[G0W0 with the Bethe-Salpeter equation (from r2SCAN)] NbSnO3F (space group P21/c): lowest direct excitonic transition energy from G₀W₀ and the Bethe–Salpeter equation = 3.35 eV, calculated electron–hole binding energy counted in the optical gap E_opt = 0.46 eV